Task: estimate the r2SCAN-D4/SMD//B3LYP-D4 result for the process H2O2 + Si(OH)3(OSiF2(OH)) → SiF2(OH)(OOH) + Si(OH)4 in the aqueous phase (1 molar in pure water, molecules treated as undissociated, explicit solvent omitted) (remark: checked against only a few measurements).
Answer: Gibbs energy of reaction at 25 °C 29.8 kJ/mol

Q: What does HSE06 on r2SCAN geometries give for a Zn atom (bonded to 4 O; 2.83 Å from the defect) at an O vacancy holding one H (charge +1; as H on metal; the missing O was bonded to 2 In and 1 Zn; nearest metals In at 2.1 Å, Zn at 2.5 Å, Zn at 2.6 Å, In at 2.7 Å and Zn at 3.2 Å) in amorphous phase of In-Ga-Zn-O with 2:1:2 cation stoichiometry (remark: such values missed their lab check; a learned potential made the glass)?
A: The quadrupole coupling C_Q of ⁶⁷Zn is -24.4 MHz.

Task: estimate the r2SCAN ΔSCF on r2SCAN+rVV10 geometries result for a Cl atom (in Cl2MoO; bonded to Mo) of reacted MoOCl4 (split into Cl2MoO (on Co and Si), Cl (on Si) and Cl (on Co and Si)) on clean Si-Co-Si trilayer-terminated CoSi2(111) (surface coverage 0.91 nm⁻²) (remark: not checked against measurements; other products may be lower).
Answer: core-level Cl 2p3/2 binding-energy shift (relative to Cl bonded to Mo in gaseous MoOCl4, after adding the adsorbate-free surface's work function) -2.77 eV, initial-state part of the Cl 2p3/2 shift (relative to Cl bonded to Mo in gaseous MoOCl4, after adding the adsorbate-free surface's work function) -0.66 eV and final-state (screening) part of the Cl 2p3/2 shift (relative to Cl bonded to Mo in gaseous MoOCl4, after adding the adsorbate-free surface's work function) -2.11 eV

Task: estimate the PBEsol + non-self-consistent spin-orbit coupling on rescaled r2SCAN geometries result for trigonal Pt2Al3 (space group P-3m1) (remark: not checked against measurements).
Answer: bulk ballistic conductance per area at 300 K (along [0001]) 0.304 ×10¹⁵ S/m²

Task: estimate the RPBE//rev-vdW-DF2 result for Al(C2H5)3* ⟶ Al(C2H5)2* + C2H5* on Al/Sc-terminated Al3Sc(111) with a Cp areal density of 2.5 per nm² (lateral cell area: 2.03 nm²) (remark: the clean surface's cell may differ in width).
Answer: energy of the transition state less that on the clean surface, both relative to the gas 1.09 eV

Q: What does r2SCAN+rVV10 give for tungsten cluster (n = 3) on a bare InP(110) substrate (lowest-energy configuration found, surface reaction allowed) (remark: this method missed its lab check; may include a change of the surface itself; an atom lies within the surface; the lowest form lies wholly beneath the top layer; it reacts with the surface, and a lower structure may well be missing)?
A: The energy per atom relative to the bulk metal is 1.99 eV.

Q: What does RPBE//rev-vdW-DF2 give for the reaction Si3H8* → SiH3SiH2* + SiH3* on Si-terminated IrSi(011) (axes b < a < c) precovered with 5.1 F per nm² (lateral cell area: 1.57 nm²) (remark: an adsorbed state may be short-lived; it may split as it lands; the surface itself rearranges; only an estimate, as no saddle converged; further bonds break past the saddle; the reactant is unbound in this method, so this means little)?
A: The activation barrier from the adsorbed reactant is 0.55 eV.

Task: estimate the r2SCAN on HSE06 geometries result for the complex formed by antisite B on the N sublattice and Al on the B site in h-boron nitride (space group P6_3/mmc) (at the measured lattice, charge +3, spin 1/2, about Cs symmetry, nucleus: N with 3 B at 1.43 to 1.49 Å, 3.17 Å from the atom with the most spin, mean of 2 alike) (remark: in a test radical the isotropic part was over 25% off the all-electron value).
Answer: isotropic ¹⁴N hyperfine coupling a 2.03 MHz and axial ¹⁴N hyperfine coupling b (A∥ = a + 2b) 1.38 MHz

Task: estimate the r2SCAN molecular dynamics result for one impact of a neutral 25 eV Kr atom on initially adsorbate-free p(2×2) asymmetric-dimer Si(100) slab with Cl added at an areal density of 10.2 nm⁻² (θi = 0°, b = 1.55 Å from Cl at −0.7 Å and 1.81 Å from Cl at −1.9 Å relative to the top, T_slab = 0 K, depth positive below the host's top atom and negative above) (remark: one trajectory, not a mean).
Answer: kinetic energy of the slab (at 1.3 fs) 0.00 eV, kinetic energy of the slab (at 9.8 fs) 0.00 eV, kinetic energy of the slab (at 18.4 fs) 0.01 eV, kinetic energy of the slab (at 27.2 fs) 0.26 eV, kinetic energy of the slab (at 34.7 fs) 1.59 eV and kinetic energy of the slab (at 36.7 fs) 2.20 eV

Q: What does PBE0-D3(BJ)/SMD//B3LYP-D4 give for the aqueous cleavage of the B-N bond of B(NH2)2-NHB(NH2)2 (a cluster model of boron nitride) by acid hydrolysis with H3O⁺ (3 further explicit waters, etchant at 1 mol/L, associative path) (remark: this method missed its lab check)?
A: The Gibbs energy of the third intermediate relative to the separated reactants (adduct, 25 °C) is -69.2 kJ/mol, the Gibbs energy of the fourth intermediate relative to the separated reactants (adduct, 25 °C) is -31.7 kJ/mol, the Gibbs energy of the fifth intermediate relative to the separated reactants (adduct, 25 °C) is -49.1 kJ/mol, the Gibbs energy of the sixth transition state relative to the separated reactants (B-N breaks, 25 °C) is -17.4 kJ/mol and the Gibbs energy of the product complex relative to the separated reactants (25 °C) is -48.3 kJ/mol.

Task: estimate the r2SCAN+rVV10 with HSE06 band edges result for Pb on the Mo site in 2H-molybdenum(IV) telluride (remark: a further charge may be stable).
Answer: highest stable charge 1 e

Q: What does ωB97X-D3(BJ) give for the reactant complex of the gas-phase ligand exchange MoCp2Cl2 + Al(CH3)3 → Mo(CH3)Cp2Cl + Al(CH3)2Cl (2S+1 = 1) (remark: spin-contaminated)?
A: The Al-Cl distance (bond that the reaction forms) is 2.39 Å and the Al-Cl Mayer bond order (bond that the reaction forms) is 0.50.

Task: estimate the binary-encounter-Bethe (BEB) theory on G0W0 levels//ωB97X-D3(BJ) result for gaseous YI2 (name: yttrium diiodide) (remark: not checked against measurements).
Answer: electron-impact ionization rate coefficient (Maxwellian electrons, kT = 2 eV) 1.8e-15 m³/s, electron-impact ionization rate coefficient (Maxwellian electrons, kT = 3 eV) 9.8e-15 m³/s, electron-impact ionization rate coefficient (Maxwellian electrons, kT = 5 eV) 4.6e-14 m³/s and electron-impact ionization rate coefficient (Maxwellian electrons, kT = 10 eV) 1.7e-13 m³/s

Q: What does RPBE on r2SCAN geometries give for dissolved V in cubic gold dialuminide (AuAl2) (space group Fm-3m) (chemical potentials bounded by the elemental phases or spontaneous vacancy formation, competing compounds not considered) (remark: the same calculation in r2SCAN missed its lab check)?
A: The equilibrium activation energy of diffusion by Al vacancies, from its most stable site (Au-rich) is 1.59 eV and the equilibrium activation energy of diffusion by Al vacancies, from its most stable site (Al-rich) is 2.22 eV.

Q: What does optB86b-vdW on r2SCAN geometries give for Sc migration by the vacancy mechanism in Ti3SiC2 (space group P63/mmc) (on Si's site, paired with a vacancy of Si) (remark: not checked against measurements; activation energies built on it missed their lab check)?
A: The migration barrier (within the (001) plane) is 0.90 eV and the top of the highest hop in which the guest moves (above the lowest guest-vacancy pair) is 0.85 eV.

Q: What does PW6B95-D3(BJ)//ωB97X-D3(BJ) give for the reactant complex of the gas-phase oxidative addition IrCp(CO) + HBr → IrHCpBr(CO) (triplet multiplicity) (remark: not checked against measurements; strong spin-orbit coupling is left out)?
A: The enthalpy at 298 K relative to the separated reactants is -32.6 kJ/mol.

Task: estimate the G0W0@ωB97X-D3(BJ)//ωB97X-D3(BJ) result for gaseous Fe(CO)4(PMe3) (name: tetracarbonyl(trimethylphosphine)iron) (remark: not checked against measurements).
Answer: binding energy of occupied level 19 (counted from the highest, with levels of like energy grouped) 25.1 eV and binding energy of occupied level 20 (counted from the highest, with levels of like energy grouped) 34.0 eV

Task: estimate the PBEsol result for layered perovskite Sr5Ti4O13 (Ruddlesden-Popper type) with Ba occupying 2 of the Sr sites in every 2 formula units (lowest arrangement found, stress-free, space group Cc, the ideal Ruddlesden-Popper cell's axes a ≤ b) (remark: the same calculation in r2SCAN+rVV10 missed its lab check; functionals disagree on whether it's polar; the cell is polar, so this may be a frozen ferroelectric's response).
Answer: soft-mode frequency along a 79 cm-1, soft-mode frequency along b 79 cm-1, soft-mode frequency along c 167 cm-1, soft-mode share of the ionic permittivity along a 0.42, soft-mode share of the ionic permittivity along b 0.42 and soft-mode share of the ionic permittivity along c 0.19

Task: estimate the DD-PBE0 on HSE06 geometries result for Se on the O site in m-hafnium(IV) oxide (charge +3, spin 1/2, on the O site with 3 Hf at a mean 2.08 Å, about C1 symmetry, nucleus: O with 4 Hf at 2.15 to 2.32 Å, 2.94 Å from the atom with the most spin) (remark: this charge is never the stable one).
Answer: isotropic ¹⁷O hyperfine coupling a -3.77 MHz, axial ¹⁷O hyperfine coupling b (A∥ = a + 2b) -2.45 MHz, quadrupole coupling eQVzz/h of ¹⁷O -0.81 MHz and net spin on the atom (in its Voronoi cell) 0.016 electrons

Q: What does rev-vdW-DF2 give for the reaction RhCl(CO)2* + Si* → Rh(CO)2* + SiCl* on Rh(211) precovered with 3.7 Si per nm² (1.07 nm² cell) (remark: this method missed its lab check on clean surfaces' barriers; a bond is so stretched that an adsorbate may be little more than its pieces; a ligand is bound by another atom than usual; an adsorbed state may be short-lived; it may split as it lands)?
A: The activation barrier from the separately adsorbed reactants is 0.70 eV.

Q: What does rev-vdW-DF2 on r2SCAN+rVV10 geometries give for one P atom on a free-standing trigonal-prismatic (1H) WSe2 monolayer with one missing Se in each face at the closest possible spacing (remark: r2SCAN+rVV10 missed the one such barrier measured; bonds of the sheet break open; partly strain, at r2SCAN+rVV10's lattice constant)?
A: The energy relative to the free atom (at the transition state for passing through) is -3.26 eV and the energy relative to an adatom on the pristine sheet (at the transition state for passing through) is -2.68 eV.

Q: What does PBEsol ΔSCF on r2SCAN+rVV10 geometries give for an O atom (in C4H10GaO3; bonded to 2 O) of the adsorbed product of the step O-GaEt2* + O3 → O-GaEt(OOOEt)* (earlier: GaEt3 binds at O-H and loses Et as C2H6) on α-cristobalite SiO2(101) with 4.9 Q³ silanols/nm² (surface coverage 0.61 nm⁻²) (remark: its lab check passed, but had no case like this; the product may have lower forms; less sure, as electrons probably drifted into a level that the hole pulls down)?
A: The core-level O 1s binding energy (from the vacuum level of the adsorbate-free surface, calibrated to one measured line) is 539.94 eV and the core-level O 1s binding-energy shift (relative to the substrate's own line) is 2.00 eV.

Q: What does r2SCAN on HSE06 geometries give for the complex formed by Si on the Al site and Ca on the Al site in sapphire (aluminum(III) oxide) (charge -1, spin 1/2, about C1 symmetry, nucleus: Si with 3 O at 1.67 to 1.75 Å, part of the defect and with the most spin) (remark: this charge is never the stable one; the isotropic part lacks core polarization)?
A: The isotropic ²⁹Si hyperfine coupling a is -2453 MHz and the axial ²⁹Si hyperfine coupling b (A∥ = a + 2b) is -48.1 MHz.

Task: estimate the HSE06 result for the complex formed by Ga on the Hf site and F on the O site in ordered Hf0.5Zr0.5O2 (space group Pc) (polar orthorhombic phase, Hf and Zr in alternate (001) planes, charge +1, spin 1/2, on the O site with 2 Hf and 1 Zr at a mean 2.11 Å, about C1 symmetry, nucleus: O with 1 Ga at 2.02 Å, 1 Zr at 2.37 Å and 1 Hf at 2.40 Å, with the most spin) (remark: a lower, rearranged state exists).
Answer: principal ¹⁷O hyperfine value (smallest in size) 75.3 MHz, principal ¹⁷O hyperfine value (middle in size) 77.5 MHz, principal ¹⁷O hyperfine value (largest in size) -313 MHz and core-polarization part of the isotropic ¹⁷O hyperfine coupling 112 MHz